formula, theory, Re spin moment [Bohr magnetons]
pyrochlore Cd2Re2O7, rev-vdW-DF2, 0.00